Calculated properties

| Compound | Space group | System | Method | Remark | Result |
|---|---|---|---|---|---|
| Al$_{2}$In$_{2}$BiAs$_{2}$Sb | Pmm2, #25 | - | PET-OMAD-S (machine-learned potential) | - | incompressibility 50 GPa |
| HfZrSi$_{2}$O$_{8}$ | Immm, #71 | - | DFT-PBEsol | - | theoretical electronic band gap 1.61 eV |
| ordered Sn$_{0.2}$Si$_{0.8}$C | R3m, #160 | uniaxial [0001] strain of +0.8% | DFT-PBE | - | theoretical direct band gap 2.384 eV |
| MnCoNi$_{6}$ | P4/mmm, #123 | (001) in-plane biaxial strain of +3% | DFT-PBE | - | D(E) averaged from about 0.2 eV below to about 0.2 eV above E$_{F}$ 1.195 states/eV per atom; spin polarization near E$_{F}$ -67.58 %; maximum site-projected spin moment 3.361 Bohr magnetons; total energy per atom referenced to zero strain 14.23 meV/atom; average in-plane normal stress (+ tensile, − compressive) 6.290 GPa |
| YLuSi$_{2}$O$_{7}$ | C2, #5 | ε$_{biax}$ = +1.6% in the (001) plane, all other strains zero | DFT-PBE | - | total energy per atom referenced to zero strain 6.136 meV/atom; average in-plane normal stress (+ tensile, − compressive) 4.917 GPa |
| Sn$_{2}$ZrGeO$_{8}$ | Pmm2, #25 | - | DFT-PBE | - | cell volume per atom 11.5 Å^3/atom |
| AlB2-type HfB2 | P6/mmm | - | DFT-PBE | - | D(E) averaged from about 0.2 eV below to about 0.2 eV above E$_{F}$ 0.101 states/eV per atom |
| CuHfN2 | P3m1 | -1.5% uniaxial strain along [0001] | DFT (LDA) | doubtful | uniaxial stress (+ tensile, − compressive) -4.993 GPa |
| K$_{2}$CrTa$_{5}$O$_{15}$ | Cmmm, #65 | - | PBE+U | - | cell volume per atom 13.4 Å^3/atom |
| Li3ScAs2Mo2O14 | P-1 | - | DFT-PBE | - | ρ$_{calc}$ 3.844 g/cm^3; mean nearest-neighbour distance 1.803 Å; a 5.402 Å; b-axis length 5.534 Å; cell length c 9.956 Å; mean distance between the scandium site and the 6 closest atoms 2.107 Å |
| BiSb$_{2}$Te$_{3}$ | P3m1, #156 | - | revPBE+D3(BJ) | doubtful: it includes the strain energy of another functional's geometry | formation energy from the elements -0.14 eV atom⁻¹ |
| Ag | R$\bar{3}$m, #166 | - | MS2 | - | D(E) averaged from about 0.2 eV below to about 0.2 eV above E$_{F}$ 0.278 states/eV per atom; average v$_{F}$ 12.98 10⁵ m/s |
| RuNi$_{3}$Ge$_{4}$ | Pm, #6 | - | DFT-PBEsol | - | cell volume per atom 13.5 Å^3/atom |
| ZrNI | - | 2D sheet | PW91 | - | ionization energy 5.09 eV |
| ordered NiGe$_{0.25}$Si$_{0.75}$ | R3, #146 | - | SevenNet-l3i5 (machine-learned potential) | without LO-TO splitting | top zone-centre optical mode 354 cm^-1 |
| PbMoO2S | P4/mmm | - | MACE-MPA-0 (machine-learned potential) | - | lowest zone-center optical phonon frequency (negative if imaginary) -128.1 cm^-1 |